{"formula": "low-density a-InGaZnO4 (ρ = 4.75 g/cm³)", "case": "In atom (bonded to 4 O and 1 H; to 5 O without the defect; 2.15 Å from the defect) at an O vacancy holding one H (charge +1; as H on metal; the missing O was bonded to 2 In and 1 Ga; nearest metals Ga at 1.8 Å, In at 2.3 Å, In at 2.7 Å, Zn at 3.2 Å and In at 3.5 Å)", "xc": "DFT-r2SCAN", "remark": "such values missed their lab check, which had only other elements; a learned potential made the glass", "quadrupole coupling C_Q of ¹¹⁵In [MHz]": 494, "field-gradient asymmetry η": 0.84}
{"formula": "non-crystalline In–Ga–Zn oxide with [In]:[Ga]:[Zn] = 2:1:2", "case": "In atom (bonded to 6 O; 3.51 Å from the defect) at an O vacancy holding two H (charge 0; as two H on metals; the missing O was bonded to 1 In, 1 Ga and 2 Zn; nearest metals Zn at 2.0 Å, Zn at 2.0 Å, Ga at 2.5 Å, In at 2.8 Å and Zn at 3.1 Å)", "xc": "DFT-r2SCAN", "remark": "such values missed their lab check, which had only other elements; a learned potential made the glass; includes a lasting rearrangement of the glass", "quadrupole coupling C_Q of ¹¹⁵In [MHz]": 192, "field-gradient asymmetry η": 0.42}
{"formula": "non-crystalline In–Ga–Zn oxide with [In]:[Ga]:[Zn] = 3:1:2", "case": "In atom (bonded to 6 O at 2.11 to 2.49 Å), defect-free, quenched sample 4", "xc": "LAK on r2SCAN geometries", "remark": "such values missed their lab check, which had only other elements; a learned potential made the glass", "quadrupole coupling C_Q of ¹¹⁵In [MHz]": -185}
{"formula": "non-crystalline In-Ga oxide of metal composition In:Ga = 3:1", "case": "In atom (bonded to 6 O at 2.12 to 2.61 Å), defect-free, quenched sample 3", "xc": "DFT-r2SCAN", "remark": "such values missed their lab check, which had only other elements; a learned potential made the glass", "quadrupole coupling C_Q of ¹¹⁵In [MHz]": 122, "field-gradient asymmetry η": 0.89}
{"formula": "non-crystalline In–Ga–Zn oxide with [In]:[Ga]:[Zn] = 4:1:1", "case": "In atom (bonded to 5 O; 3.47 Å from the defect) at interstitial H (charge +1; as a hydroxyl; nearest metals Ga at 2.4 Å, In at 2.6 Å, In at 2.6 Å, In at 2.9 Å and Ga at 3.2 Å)", "xc": "DFT-r2SCAN", "remark": "such values missed their lab check, which had only other elements; a learned potential made the glass", "quadrupole coupling C_Q of ¹¹⁵In [MHz]": 53, "field-gradient asymmetry η": 0.22}
{"formula": "non-crystalline In–Ga–Zn oxide with [In]:[Ga]:[Zn] = 2:1:1", "case": "In atom (bonded to 6 O at 2.10 to 2.42 Å), defect-free, quenched sample 6", "xc": "LAK on r2SCAN geometries", "remark": "such values missed their lab check, which had only other elements; a learned potential made the glass; the sign means little, as η is near 1", "quadrupole coupling C_Q of ¹¹⁵In [MHz]": -243}
{"formula": "non-crystalline In–Ga–Zn oxide with [In]:[Ga]:[Zn] = 5:1:3", "case": "In atom (bonded to 6 O; 3.35 Å from the defect) at interstitial H (charge +1; as a hydroxyl; nearest metals In at 2.6 Å, Zn at 2.6 Å, In at 2.6 Å, In at 2.6 Å and In at 2.7 Å)", "xc": "DFT-r2SCAN", "remark": "such values missed their lab check, which had only other elements; a learned potential made the glass", "quadrupole coupling C_Q of ¹¹⁵In [MHz]": 256, "field-gradient asymmetry η": 0.55}
{"formula": "amorphous In-Ga-Zn oxide (In:Ga:Zn = 4:2:3)", "case": "In atom (bonded to 5 O; 2.50 Å from the defect) at an O vacancy holding two H (charge +2; as one H on metal and a hydroxyl; the missing O was bonded to 2 In and 2 Ga; nearest metals Ga at 1.8 Å, Ga at 2.2 Å, In at 2.4 Å, In at 2.5 Å and Zn at 3.5 Å)", "xc": "HSE06 on r2SCAN geometries", "remark": "such values missed their lab check, which had only other elements; a learned potential made the glass", "quadrupole coupling C_Q of ¹¹⁵In [MHz]": -121}
{"formula": "non-crystalline In2O3", "case": "In atom (bonded to 5 O; 3.35 Å from the defect) at an O vacancy holding one H (charge +1; as H on metal; the missing O was bonded to 3 In; nearest metals In at 1.9 Å, In at 2.3 Å, In at 2.4 Å, In at 3.4 Å and In at 4.0 Å)", "xc": "HSE06 on r2SCAN geometries", "remark": "such values missed their lab check, which had only other elements; a learned potential made the glass; the sign means little, as η is near 1", "quadrupole coupling C_Q of ¹¹⁵In [MHz]": -191}
{"formula": "non-crystalline In-Ga oxide of metal composition In:Ga = 1:1", "case": "In atom (bonded to 5 O; 3.96 Å from the defect) at interstitial H (charge -1; as a hydroxyl; nearest metals In at 2.4 Å, Ga at 2.5 Å, In at 2.5 Å, In at 2.7 Å and Ga at 3.0 Å)", "xc": "LAK on r2SCAN geometries", "remark": "such values missed their lab check, which had only other elements; a learned potential made the glass; metals trap two of the electrons, and in HSE06 such forms are almost never as stable as charge +1; includes a lasting rearrangement of the glass", "quadrupole coupling C_Q of ¹¹⁵In [MHz]": -350}